GeSiO4 (Cc) (+1.6% biaxial strain in the (001) plane) was studied in revPBE, where its CBM effective mass equals 0.78 m_e.

TaSbO5 (I4mm) (external pressure of 7.5 GPa) was studied in PBE (remark: doubtful), where its CBM effective mass equals 1.32 m_e.